First-principles data

| formula | system | method | remark | stable charge with the Fermi level at the VBM of β-Ga2O3 [e] | stable charge with the Fermi level at the CBM of β-Ga2O3 [e] |
|---|---|---|---|---|---|
| O monovacancy close to the am-Al<sub>2</sub>O<sub>3</sub>/beta-Ga<sub>2</sub>O<sub>3</sub>(-201) heterointerface | 3.1 Å into the amorphous Al2O3 from interface 1, at a site bonded to 3 Al | TASK | one site in one model; shallow levels aren't counted; a lower structure may be missing | 2 | 0.00 |